crystal & symmetry & case & theory & remark & formation enthalpy [eV per atom] \\
\hline
Fe4CoNi3 & P4mm & - & DFT (PBEsol) & doubtful & 0.0 \\
tetragonal In6AuCuPd8 & I4/mmm, No. 139 & - & SevenNet-l3i5 (machine-learned potential) & - & -0.4 \\
LaCsSeTe & R3m & - & HSE06 hybrid DFT & - & -1.9 \\
CoCu6Al7 & P2/m & - & MACE-MPA-0 (machine-learned potential) & - & -0.2 \\
tetragonal GaZnTiZr & I-4m2, No. 119 & - & r2SCAN meta-GGA & - & -0.4 \\
tetragonal CoTa & P4/mmm, No. 123 & - & SevenNet-l3i5 (machine-learned potential) & doubtful: it relaxed to a cell whose proportions differ from the given one's by over 8% & -0.1 \\
orthorhombic Bi2PbS4 & Cmcm, No. 63 & - & TPSS & doubtful: it includes the strain energy of another functional's geometry & -0.4 \\
tetragonal SrC4O4 (strontium squarate) & I41/amd, No. 141 & - & r2SCAN meta-GGA & - & -1.3 \\
orthorhombic Ni4PdPtFe2 & Pmm2, No. 25 & - & r2SCAN meta-GGA & - & -0.2 \\
tetragonal IrYSi3 & I4mm, No. 107 & - & optB88-vdW & doubtful: it includes the strain energy of another functional's geometry & -0.7 \\
monoclinic MoPbSe3Te & Pm, No. 6 & - & HSE06 hybrid DFT & doubtful: it includes the strain energy of another functional's geometry & -0.1 \\
cubic AlRhFeHf & F-43m, No. 216 & - & r2SCAN meta-GGA & - & -0.7 \\
tetragonal Cu8Cd & I4/mmm, No. 139 & - & SevenNet-l3i5 (machine-learned potential) & - & 0.0 \\
hexagonal AuAgCs2S2 & P-6m2, No. 187 & P-6m2 ordering, 50% unlike pairs & PET-MAD-S 1.6 (machine-learned potential) & - & -0.8 \\
tetragonal In6AgBa & P4/mmm, No. 123 & - & r2SCAN meta-GGA & - & -0.4 \\
orthorhombic CuTaTe5 & Cmcm, No. 63 & - & r2SCAN meta-GGA & doubtful: it includes the strain energy of another functional's geometry & -0.2 \\